Sc3CdC [Pm-3m]
functional: vdW-DF-cx
atomic volume: 18.4 Å^3/atom

IrPt [Pmmn]
functional: PBEsol
atomic volume: 14.5 Å^3/atom

HfSnO4 [P21/m]
functional: PBE
atomic volume: 11.9 Å^3/atom

ZrV2Si6 [C222]
functional: r2SCAN
atomic volume: 13.9 Å^3/atom

Ba2HfPbO6 [P4/mmm]
functional: MACE-MPA-0+D3(BJ) (machine-learned potential)
atomic volume: 15.3 Å^3/atom

ordered ZnTe0.25Se0.25S0.5 [P-42m]
functional: SCAN
atomic volume: 22.2 Å^3/atom

CaMgSe2 [P4/mmm]
functional: SevenNet-0 (machine-learned potential)
atomic volume: 23.8 Å^3/atom

L10 CuNi
functional: r2SCAN
atomic volume: 10.8 Å^3/atom